Computed values

Crystal & Symmetry & Method & Magnetic moment [μB/atom] \\
\hline
Hf2TcH & I-4m2 & DFT-PBEsol & 0.00 \\
K3VO4 (potassium orthovanadate) & #198 & r2SCAN+rVV10 & 0.00 \\
CsAs4F13 & #82 & DFT-r2SCAN & 0.00 \\
Li7BaZn & #123 & DFT-r2SCAN & 0.00 \\